Simulation summary

Calculations on monoclinic ordered Ge0.625Si0.375 in No. 8 ((010) biaxial strain, ε∥ = +2%, ε⊥ = 0) with Tersoff (force field) yield a softest optical mode frequency at q = 0 (negative if unstable) of 120.0 1/cm.

Calculations on monoclinic AgAuK2S2 in No. 12 with DFT (r2SCAN) yield a softest optical mode frequency at q = 0 (negative if unstable) of 28.28 1/cm, a mean high-frequency relative permittivity of 4.255 and a directionally averaged long-wavelength refractive index of 2.063.

With DFT (PBEsol), we obtain for tetragonal Ta2HfN in No. 129 (at 6 GPa) a softest optical mode frequency at q = 0 (negative if unstable) of 72.90 1/cm.

Calculations on TaW2NbP4 in P-6m2 with DFT (PBEsol) yield a softest optical mode frequency at q = 0 (negative if unstable) of 101.6 1/cm, a 300 K lattice-scattering resistivity in the basal plane of 17.46 μΩ cm, an electron-phonon coupling strength λ of 0.300 and a mean free path le of conduction electrons at room temperature of 8.963 nm.